Calculated properties

Task: estimate the DFT-r2SCAN result for AgSb2As (P4mm).
Answer: net magnetization 0.0 μB/atom

Task: estimate the r2SCANh result for GaGeSi3As (P212121).
Answer: net magnetization 0.0 μB/atom

Q: What does r2SCAN+rVV10 give for tetragonal BiIn2S4 (#126)?
A: The net magnetization is 0.0 μB/atom.

Task: estimate the r2SCAN+U result for monoclinic KFePtO4 (#11).
Answer: net magnetization 0.0 μB/atom